low-density a-InGaZnO₄ (ρ = 5.24 g/cm³), O atom (bonded to 2 In and 1 Ga; to 2 In, 1 Ga and 1 Zn without the defect; 3.48 Å from the defect) at an O vacancy (charge 0; the missing O was bonded to 1 Ga and 2 Zn; nearest metals Zn at 1.4 Å, Zn at 1.6 Å, Ga at 1.6 Å, Zn at 3.5 Å and Ga at 3.6 Å); r2SCAN (remark: such values missed their lab check; a learned potential made the glass); C_Q (e²qQ/h) of ¹⁷O: 3.19 MHz; quadrupolar asymmetry: 0.34